Calculated properties

Q: What does r2SCAN+rVV10 with PBEsol's Born charges and ε∞ give for an anatase cell of 16 TiO₂ units in which zinc replaces 1 of the titanium atoms and fluorine replaces 2 of the oxygen atoms (lowest arrangement found, stress-free, space group P-4m2, the ideal anatase cell's axes a ≤ b, single domain at 0 K and fixed strain) (remark: this method missed its lab check)?
A: The relative permittivity ε_r in the b direction from the D–E chord between ±1 MV/cm is 53.2, the ΔP_b from 0 to 1 MV/cm (E ∥ b) is 4.62 μC/cm² and the charged energy density for a b-axis field of 1 MV/cm is 2.31 J/cm³.

Task: estimate the LDA result for perovskite BaZrO3 with 2 N for O and 1 O vacancy in 8 formula units (lowest arrangement found, stress-free, space group P1, pseudocubic axes a ≤ b ≤ c, single domain at 0 K and fixed strain) (remark: not checked against measurements; functionals disagree on whether it's polar; the cell is polar, so this may be a frozen ferroelectric's response).
Answer: a-axis large-signal dielectric constant κ for a ±1 MV/cm field swing 41.4, P_ind at 1 MV/cm along the less polarizable of +a and −a 3.54 μC/cm², W_st (1 MV/cm, E ∥ a, stiffer sense) 1.76 J/cm³, a-axis polarisation induced by a field of 1 MV/cm in the more polarisable sense 3.62 μC/cm² and energy storage density at 1 MV/cm along the a axis, in the softer sense 1.82 J/cm³

Task: estimate the GGA-PBEsol result for perovskite SrHfO₃:Zn,La (1 Zn_Hf + 2 La_Sr per 8 f.u.) (lowest arrangement found, stress-free, space group P1, pseudocubic axes a ≤ b ≤ c, single domain at 0 K and fixed strain) (remark: not checked against measurements).
Answer: a-axis large-signal dielectric constant κ for a ±1 MV/cm field swing 30.1, P_ind at 1 MV/cm along the less polarizable of +a and −a 2.57 μC/cm², W_st (1 MV/cm, E ∥ a, stiffer sense) 1.28 J/cm³, a-axis polarisation induced by a field of 1 MV/cm in the more polarisable sense 2.58 μC/cm² and energy storage density at 1 MV/cm along the a axis, in the softer sense 1.30 J/cm³

Task: estimate the GGA-PBEsol result for perovskite BaZrO3 with 1 Ga for Zr and 1 Nb for Zr in 8 formula units (lowest arrangement found, stress-free, space group C2/m, pseudocubic axes a ≤ b ≤ c, single domain at 0 K and fixed strain) (remark: not checked against measurements).
Answer: large-signal ε_r (E ∥ c, ±1 MV/cm) 76.5, induced polarisation along the c axis at 1 MV/cm 6.69 μC/cm² and charged energy density for a c-axis field of 1 MV/cm 2.91 J/cm³

Task: estimate the LDA result for perovskite-phase CaTiO₃ with 2 bismuth substituted for calcium and 1 calcium vacancy for every 8 formula units (lowest arrangement found, stress-free, space group Pm, pseudocubic axes a ≤ b ≤ c, single domain at 0 K and fixed strain) (remark: the same calculation in r2SCAN+rVV10 missed its lab check; the perovskite cell's tilts and polarity may come from its cation order; the cell is polar, so this may be a frozen ferroelectric's response; r2SCAN+rVV10 overestimates undoped CaTiO3's permittivity).
Answer: relative permittivity ε_r in the b direction from the D–E chord between ±1 MV/cm 121, polarization change ΔP along b under a field of 1 MV/cm applied in the stiffer sense 10.50 μC/cm², energy storage density at 1 MV/cm along b, in the stiffer direction 4.74 J/cm³, change in polarization on applying 1 MV/cm along the softer of the ±b directions 10.67 μC/cm² and energy storage density at 1 MV/cm along b, in the softer direction 4.84 J/cm³

Q: What does GGA-PBEsol give for a rutile cell of 16 TiO₂ formula units in which 1 La and 1 V occupy Ti sites (lowest arrangement found, stress-free, space group P1, the ideal rutile cell's axes a ≤ b, single domain at 0 K and fixed strain) (remark: the same calculation in r2SCAN+rVV10 missed its lab check; the rutile cell is partly reconstructed; the rutile cell can't hold a distortion that may lower it; the cell is polar, so this may be a frozen ferroelectric's response; undoped rutile TiO2 comes out much too soft)?
A: The large-signal ε_r (E ∥ c, ±1 MV/cm) is 217, the induced polarization P_ind at E = 1 MV/cm (along c, stiffer polarity) is 17.61 μC/cm², the electrostatic energy density stored under a c-axis field of 1 MV/cm in the stiffer sense is 8.65 J/cm³, the induced polarization at 1 MV/cm in the softer direction along the c axis is 20.67 μC/cm² and the volumetric energy density stored on charging to 1 MV/cm along c with the softer bias polarity is 10.70 J/cm³.